Crystal	Space group	System	Theory	Remark	Result
ordered Zn₀.₅Hg₀.₅S	No. 115	-	DFT-PBEsol	-	enthalpy of formation -0.48 eV/atom
HfSi5N8	I-4	-	PET-OMat-S+D3(BJ) (machine-learned potential)	-	volume per atom 10.5 Å^3/atom
Ta₂TiSi₆	No. 21	uniaxial strain ε = -3% along [010]	MACE-MPA-0 (machine-learned potential)	-	volume per atom 14.1 Å^3/atom
vanadium(II) chloride (VCl₂)	No. 12	-3% (001) biaxial strain	DFT (LDA)	doubtful	hole conductivity effective mass (directional harmonic mean) 6.610 m_0